Computed values

Task: estimate the DFT (r2SCAN) result for Pb3ZrTi2O9 (Cmmm) (8 GPa).
Answer: mean electron mass 0.72 m_e

Q: What does DFT (PBE) give for Cd3Zn3S5Te (P3m1) (remark: doubtful: the gap is so narrow that the bands may be inverted)?
A: The mean electron mass is 0.10 m_e.